Formula	Case	Functional	Mean Ta-N bond length [Å]	Shortest intermolecular C-H contact [Å]	Shortest intermolecular H-H contact [Å]	Shortest intermolecular N-H contact [Å]
solid Ta(NtBu)(NMe2)3	hypothetical molecular crystal built by substitution in the Nb analogue's structure, R-3, 2 f.u. in the primitive cell, crystallographic disorder replaced by an ordered arrangement	rev-vdW-DF2	1.956	2.96	2.41	2.91